* intermetallic LaMgPt2Ga (space group I-4m2, no. 119): DFT-r2SCAN bare Drude plasma energy 4.80 eV, lowest bare plasma energy over all polarisations 4.32 eV, energy of the lowest plasmon mode 12.35 eV, plasmonic figure of merit −ε′/ε″ at 633 nm 0.57, opaque-surface solar absorptance α_sol 36 %, luminous transmittance T_lum for a 10 nm thin film 44 %
* intermetallic La5Ni2Au2 (space group Cmce, no. 64): DFT-r2SCAN plasma energy ħω_p 2.04 eV, Fermi velocity v_F (rms) 2.05 ×10⁵ m/s, figure of merit ρ_0λ 26.8 ×10⁻¹⁶ Ω m², plasma frequency along the direction where it is lowest 1.88 eV, largest principal plasma frequency 2.22 eV, resistivity scaling figure of merit ρλ for the best axis 24.5 ×10⁻¹⁶ Ω m²
* NbInOCl4 (space group C2, no. 5): r2SCAN+rVV10 shifted to the HSE06 gap calculated optical absorption onset relative to E_g 0.34 eV, direct absorption onset at α = 10 μm⁻¹ 2.28 eV, direct absorption coefficient at 589 nm 0.00 per μm, maximum theoretical PV efficiency for a 0.5-micrometer-thick absorber (direct absorption only) 15.7 %
* Sr2PtHfO6 (strontium platinum hafnium oxide) (space group Fm-3m, no. 225): DFT-r2SCAN C11 394 GPa, C12 80.9 GPa, C44 69.7 GPa
* intermetallic SrY7 (space group Fm-3m, no. 225): DFT-r2SCAN shear modulus G 22.0 GPa, modulus of elasticity 54.3 GPa, Poisson ratio 0.23, ρ 4.12 g cm⁻³, hydrostatic bulk modulus 34.1 GPa, A^U 1.3
* Ce6OsBr10 (cerium osmium bromide) (space group P-1, no. 2): r2SCAN+U E_f -1.9 eV per atom
* La5MgAl4 (space group P4/mmm): DFT-r2SCAN magnetisation μ_0M 0.013 T, spin polarization at E_F 7 %
* Sr2ZnSe3 (strontium zinc selenide) (space group Pnma, no. 62): r2SCAN+rVV10 d_NN(Zn–Se) 2.43 Å, d_NN(Sr–Se) 3.05 Å
* AgCNH2S2 (space group I-42d): DFT-r2SCAN E_f -0.1 eV per atom
* BaAu2SnTe4 (space group I222): r2SCAN+rVV10 E_f -0.6 eV per atom
* Sc2IrSi2 (scandium iridium silicide) (space group P4/mbm, no. 127): DFT-r2SCAN spectral position of the reflectivity minimum 490 nm, dip reflectance 41 %
* Mn2Na3SbO6 (space group C2/m, no. 12): r2SCAN+U electron density-of-states effective mass 0.39 m0, N_C (300 K) 6.1e+18 cm^-3, energy separation to the next conduction band of the same spin 2.87 eV, effective mass of holes 7.5 m0, valence band DOS mass 12 m0, effective density of states in the valence band at room temperature 1.1e+21 cm^-3